DFT results

ordered Sn0.25Ge0.5Si0.25O2 in Imm2, No. 44, at 12 GPa by DFT (LDA) => calculated lowest direct band-gap energy E_dir 2.530 eV